With PET-OMat-S (machine-learned potential), we obtain for Cr3Ge (Pm-3m, no. 221) a formation energy from the elements of 0.1 eV/atom.

Calculations on AgNi2Sn (Pmm2) with DFT-PBE yield a formation energy from the elements of 0.1 eV/atom.

With DFT-PBE, we obtain for CuNbWO6 (R3, no. 146) a formation energy from the elements of -2.0 eV/atom.

With r²SCAN+D3(BJ)-ATM, we obtain for LaSc2BiO6 (R3) a formation energy from the elements of -3.2 eV/atom.